DFT results

DFT-r2SCAN predicts that rhombohedral BeS₂Zn (space group R3m) has a mean atomic volume of 17.0 Å3/atom.
DFT-r2SCAN gives orthorhombic Mn₅Rh (space group Cmmm) (face: (1 3 1)) a (131) surface energy (lowest-energy termination) of 1.70 J m-2 and a Φ_(131) (most stable termination) of 4.60 eV.
r2SCAN+rVV10 gives BaBAsO5 (space group P3121) a ρ of 4.63 g/cm³, an energy above the lowest-energy combination of other phases of -9 meV per atom and a cohesive energy per atom of 5.67 eV/atom.
the study of adsorption in HSE06+D4 (starting from r2SCAN's structures) gives the (110) orthorhombic OZr₂ surface (space group Pbcn) a ΔE_H* (HSE06+D4) of -0.94 eV.